Ir on Si's site at the 90° Shockley partial in elemental silicon in Fd-3m (Burgers vector 1/6⟨112⟩, line along ⟨110⟩, glide plane (111), core structure: glide set, with the double-period reconstruction, one defect per 15.4 Å of line) was studied in HSE06 on r2SCAN geometries (remark: the same calculation in r2SCAN missed its lab check), where its Eb to the dislocation (Eb > 0 attractive), EF at midgap, q_core = -1, q_bulk = +1 equals 0.91 eV, its segregation energy to the dislocation for charge state +1, sign chosen so that positive means attraction equals 0.16 eV, its segregation energy to the dislocation for charge state 0, sign chosen so that positive means attraction equals 0.62 eV and its segregation energy to the dislocation for charge state -1, sign chosen so that positive means attraction equals 1.29 eV.